We ran HISS on the Fe4ZnGa (110) surface [C2/m] (14.0-Å-thick slab) and found that its net magnetic moment is 1.9 μB/atom.
When Rb2RuI6 [Fm-3m] is calculated with GGA-PBEsol, the formation energy is -0.9 eV/atom.
We ran r²SCAN on the (001) surface of GdRu2B2 [Fddd] (9.7 Å film) and found that its density of states within about 0.2 eV of the Fermi level is 0.229 states/eV per atom, its spin polarisation near the Fermi level is 5.64 % and its largest spin moment on one atom is 6.813 μB.
When the ScMo2Al4 (101) surface [I4/mmm] (12.3-Å-thick slab) is calculated with HSE, the work function is 4.5 eV.
We ran HSE on polar orthorhombic zirconia and found that its calculated band gap is 5.5 eV. In the lab, ZrO2 (phase not stated) shows a band gap of 5.8 eV.
We ran r²SCAN on the HfCrP (001) surface [Pnma] (7.5-Å-thick slab) (remark: doubtful) and found that its net magnetic moment is 0.0 μB/atom.
We ran GGA-PBEsol on neutral antisite gallium on the magnesium sublattice (site 2 of 7) in Mg14GaSn [Amm2] (32-atom simulation cell) and found that its density of states within about 0.4 eV of the Fermi level is 0.401 states/eV per atom.
We ran r2SCAN+D3(BJ) on an atomically thin sheet of BiSbTe3 [R3m] (3 ML) (remark: doubtful) and found that its ionization energy is 5.0 eV.
When a gallium-for-aluminum substitution in In5Al [Fmmm] (1 of 4 replaced) is calculated with PET-MAD-S 1.6 (machine-learned potential) (remark: doubtful), the substitution energy is -0.1 eV.
We ran r²SCAN on Ir substituting for Y in rock-salt YN [Fm-3m] (1 in 16) and found that its substitution energy is 5.8 eV.
When Pt6Ag5 [C2/m] is calculated with r²SCAN, the shortest distance between two atoms is 2.687 Å.
We ran r2SCAN+rVV10 on the (100) surface of CaAg2Ga [Pnma] (11.6 Å film) (remark: doubtful: it includes the strain energy of another functional's geometry) and found that its surface energy is 1.1 J/m2.
We ran r²SCAN on IrCoNi2Al4 [I4mm] and found that its lattice constant a is 4.002 Å, its lattice constant c is 12.14 Å, its density is 8.139 g/cm³, its mean distance to the nearest neighbour is 2.468 Å and its shortest distance between two atoms is 2.445 Å.
When the La3RuIn (10-10) surface [P6_3/mmc] (19.5-Å-thick slab) is calculated with HSEsol, the work function is 3.0 eV.
We ran AM05 on the BaScCuSe3 (010) surface [P2_1/m] (6.0-Å-thick slab) and found that its ionization energy is 4.2 eV.
We ran HSE on a silicon-for-arsenic substitution (next to 1 As and 3 Pd) in IrPd3As8 [R-3] (1 of 16 replaced) and found that its substitution energy is 0.5 eV.
We ran r²SCAN on the (001) surface of ZrTiN2 [I41/amd] (4.4 Å film) and found that its density of states within about 0.2 eV of the Fermi level is 0.540 states/eV per atom.
We ran TASK on Ba3Al4 [Immm] and found that its density of states within about 0.2 eV of the Fermi level is 0.744 states/eV per atom.
When a neutral antimony interstitial in Ba4Sb3 [I-43d] (28-atom host supercell, Ba-rich regime) is calculated with GGA-PBEsol, the formation energy is 2.4 eV.
When neutral antisite silicon on the germanium sublattice (next to 4 Ge) in Ge3Si2 [I4_1/amd] (30-atom host supercell, Ge-rich regime) is calculated with HSE (remark: doubtful: it includes the strain energy of another functional's geometry), the formation energy is 0.0 eV.
When O substituting for C in TaMo4CN4 [P3m1] (1 in 4) is calculated with SOGGA (remark: doubtful: it includes the strain energy of another functional's geometry), the substitution energy is -0.4 eV.
When Pt2CoPdNi12 [Fmm2] is calculated with PET-OMat-S (machine-learned potential), the bulk modulus is 200 GPa.
When a gold-for-magnesium substitution (site 5 of 7) in Mg14ZrAl [Amm2] (1 of 28 replaced) is calculated with AM05, the density of states within about 0.4 eV of the Fermi level is 0.449 states/eV per atom.
When neutral antisite tin on the titanium sublattice in ZrTi2SnSe8 [C2/m] (36-atom simulation cell) is calculated with DFT-LDA, the density of states within about 0.4 eV of the Fermi level is 0.309 states/eV per atom.